Calculated properties

| formula | symmetry | case | functional | remark | root-mean-square displacement of atoms from their ideal lattice positions [Å] | largest principal strain against the perfect crystal at equal volume (in any cell, uncertain by up to 2 points) [%] |
|---|---|---|---|---|---|---|
| CoSi (cobalt monosilicide) | P2₁3 | chemical (antisite) disorder, long-range order parameter 0.50, where 1 is ordered and 0 random, begun with parallel moments | DFT-PBEsol | the lattice partly rebuilt itself on relaxing; a cell changed shape, which a film might not allow; not fully relaxed | 0.71 | 6.1 |